DFT results

Within DFT (PBEsol), PtPdSi4 (#123) (remark: without LO-TO splitting) is found to have a highest optical phonon frequency at Γ of 387 1/cm. Within DFT (PBEsol), Cu2HgIn2Se5 (#8) is found to have a volume per atom of 25.0 Å^3/atom. LiKSTe4 (#82) was studied in SCAN, where its volume per atom equals 36.2 Å^3/atom. Within DFT-LDA, VCo3S4 (#215) is found to have a B0 of 79 GPa. Within optPBE-vdW, Zr3HfCu2 (P4/mmm) is found to have an electronic DOS in a window of about ±0.2 eV centered on the Fermi energy of 1.073 states/eV per atom. Within MACE-MPA-0 (machine-learned potential), CdHgZn2Se4 (P-42m) is found to have a volume per atom of 27.0 Å^3/atom. Within DFT (PBEsol), TiTa2V3C3 (P3m1) is found to have a formation energy per atom of -0.55 eV/atom. Within hybrid DFT (HSE06), ordered Ge0.375Si0.625 (#160) (+1.6% [0001] uniaxial strain, lateral dimensions fixed) (remark: without LO-TO splitting) is found to have a highest optical phonon frequency at Γ of 497 1/cm. Within DFT (PBEsol), Cd3Mg2S4Se (#160) is found to have a formation energy per atom of -0.93 eV/atom. InAl2NP2 (#156) was studied in DFT (r2SCAN), where its lowest q = 0 optical phonon frequency ν_opt (minus sign if imaginary) equals 78.13 1/cm. Within MACE-MPA-0 (machine-learned potential), Lu2BiSbO6 (#146) is found to have a B0 of 39 GPa. CsSr2O6I (R3) was studied in DFT (r2SCAN), where its B0 equals 64 GPa.